Compound & Symmetry & System & Theory & Remark & Electron affinity [eV] & measured \\
\hline
Hf5 S8 Se2 & C2/m & free-standing 2D crystal, 1 layer & HISS & - & 4.88 & - \\
Cl3 Co1 & C2/m & free-standing 2D crystal, 3 layers & HSE06 & - & 4.87 & - \\
I2 La2 Sn1 & P-3m1 & free-standing 2D crystal, 3 layers & rVV10 & - & 4.38 & - \\
Cd1 Se4 Te1 Zn4 & Imm2 & (010) surface, 6.2 Å film & HSE06 & - & 3.54 & - \\
Bi1 Co1 O3 & Pnma & (001) surface, 10.6 Å film & HSE06 & - & 3.44 & - \\
As1 Hg1 P1 & R3m & (11-20) surface, 5.1 Å film & mTASK & - & 3.16 & - \\
Al1 Ba1 Ir1 O6 & P312 & (11-20) surface, 10.1 Å film & HSE06 & - & 5.62 & - \\
BaYb2NiO5 & - & (100) film, about 7 Å thick & r2SCAN & doubtful; 4f levels left out & 1.71 & - \\
rock-salt KBr & Fm-3m & (001) surface, 13.1 Å film & PBEsol & - & 1.63 & KBr (Fm-3m): electron affinity = 0.8 eV \\
Pd1 Se4 Sn1 & P2/m & free-standing 2D crystal, 1 layer & TM & - & 5.09 & - \\
Sn2Se3S & - & sheet & HSE06@PBE & - & 5.13 & - \\
K1 O3 Tc1 & P2$_1$/m & (001) surface, 6.5 Å film & HSE06 & - & 2.00 & - \\
CdInPS & R3m & (11-20) surface, 8.3 Å film & HSE06 & - & 3.76 & - \\
Hf2 Se10 Ti1 Zr2 & Cm & free-standing 2D crystal, 1 layer & r2SCAN & - & 5.31 & - \\
Hf2ZrS4Se2 & - & neutral Se vacancy (next to 1 Hf and 2 Zr) in a sheet, 27-atom cell & HSE06 & - & 4.69 & - \\
cubic Li$_2$S & - & (110) surface, 16.0 Å film & r2SCAN & - & 1.67 & - \\
Al1 As2 Ga3 N2 & Cm & (010) surface, 3.5 Å film & LDA & - & 3.30 & - \\
Bi1 Lu1 O3 & Pnma & (100) surface, 12.2 Å film & r²SCAN+D3(BJ) & - & 3.00 & - \\
Cs3 F6 Ga1 & R-3 & (11-20) surface, 6.7 Å film & HISS+SOC & - & 1.13 & - \\
S5 Te1 Zn6 & C2 & (100) surface, 11.6 Å film & r2SCAN & - & 3.49 & - \\
half-Heusler ThRhSb & - & (110) surface, 9.4 Å film & HSEsol & - & 3.12 & - \\
Cl2 Hg1 O2 Pb2 & C2/m & (110) surface, 11.0 Å film & HSE03 & - & 3.40 & - \\
HgZn4Te5 & I-4m2 & (100) surface, 6.5 Å film & PBEsol & - & 3.77 & - \\
Pt1 S6 Sn1 Ti1 & Cm & free-standing 2D crystal, 1 layer & r²SCAN+SOC & - & 5.33 & - \\